First-principles data

Q: What does HSE03 give for orthorhombic MnAu<sub>14</sub>Ge in Amm2?
A: The N(E) within ~0.4 eV of E<sub>F</sub> is 0.307 states/eV per atom, the near-E<sub>F</sub> spin polarization is -1.68 % and the largest local spin magnetic moment μ<sub>spin</sub> is 4.532 μ_B.

Task: estimate the GGA-PBEsol result for La-site Sr in tetragonal MgLaRhGe<sub>2</sub> in I-4m2 (on 1 of 5 sublattice sites).
Answer: N(E) within ~0.4 eV of E<sub>F</sub> 0.549 states/eV per atom

Q: What does mBEEF give for Bi-site As in monoclinic Au<sub>3</sub>Sn<sub>2</sub>Bi<sub>2</sub> in C2/m (dopant: As, 12.5%)?
A: The N(E) within ~0.4 eV of E<sub>F</sub> is 0.384 states/eV per atom.

Task: estimate the HSE06+D3(BJ) result for Br substituting for Se (next to 3 Zr) in Zr2TiSe3Te3 in Cm (1 in 9).
Answer: N(E) within ~0.4 eV of E<sub>F</sub> 0.252 states/eV per atom

Task: estimate the LDA result for Ge-site Al (site 1 of 2) in rhombohedral Ge<sub>2</sub>BiGaTe<sub>5</sub> in R3m (dopant: Al, 12.5%).
Answer: N(E) within ~0.4 eV of E<sub>F</sub> 0.357 states/eV per atom

Task: estimate the r2SCAN+SOC result for As substituting for Si (3-fold site) in Hf2Ni2Si3 in P21/m (1 in 12).
Answer: N(E) within ~0.4 eV of E<sub>F</sub> 0.398 states/eV per atom

Task: estimate the HSE result for trigonal Ba<sub>3</sub>AgSb<sub>2</sub>O<sub>9</sub> in P-3m1 (remark: doubtful: a missing or small moment may come from starting with too little spin, or none).
Answer: N(E) within ~0.4 eV of E<sub>F</sub> 0.191 states/eV per atom

Task: estimate the LDA result for In-site Bi in Ni3Sn-type Ti<sub>3</sub>In (on 1 of 6 sublattice sites).
Answer: N(E) within ~0.4 eV of E<sub>F</sub> 1.293 states/eV per atom